| crystal | space group | functional | magnetic moment [μ_B/atom] |
|---|---|---|---|
| IrPd11Au4Sn13Sb3 | P3m1 | DFT (LDA) | 0.00 |
| Cs4TlPb2BiF12 | R-3 | PBE0 | 0.00 |